Computed values

Task: estimate the PBEsol result for CaBi2S3O (Cm, no. 8).
Answer: lowest optical phonon frequency at Γ (imaginary shown as negative) 30.76 cm^-1

Q: What does PBEsol give for RbK2LaCl6 (R3) (+4.5% uniaxial strain along [0001])?
A: The static dielectric constant κ is 6.